Computed values

We ran r²SCAN on a (110)-oriented surface of HfNb₂CN₂ in I4mm, tetragonal (6.7 Å thin film) and found that its mean distance to the nearest neighbour is 2.149 Å, its distance between the film's outermost nuclei is 4.764 Å and its shortest distance between two atoms is 2.054 Å.
When a neutral vacant antimony site (site 2 of 3) in In₄Ga₂As₃Sb₃ in P3m1, trigonal (supercell of 36 atoms) is calculated with DFT-LDA (remark: doubtful), the net spin moment of the cell is 0.076 μB and the largest spin moment on one atom is 0.004 μB.
We ran HSE on the (110) surface of HfTiSe4 in Imma (12.9 Å film) and found that its theoretical smallest direct gap is 0.669 eV.
We ran r²SCAN on MgCr5Te6Se2 in R3m and found that its net moment is 1.14 μB per atom.
We ran rev-vdW-DF2 on SnSb2Te4 in C2/m (remark: doubtful: the gap is so narrow that the bands may be crossed or inverted) and found that its theoretical band gap is 0.08 eV.
When a (101)-oriented surface of Nb₄WSi₃ in I4/mcm, tetragonal (9.0 Å thin film) is calculated with HSE, the density of states within about 0.2 eV of the Fermi level is 0.351 states/eV per atom.
When Zr substituting for Ti in Ti3IrPdIn3 in P-6 (1 in 9) is calculated with PET-OMat-S (machine-learned potential), the substitution energy is -0.21 eV.
We ran GGA-PBEsol on a neutral vacant carbon site in Sc₄CNO₂ in I4/mmm, tetragonal (40-atom supercell, elemental reference states) and found that its defect formation energy is 1.34 eV.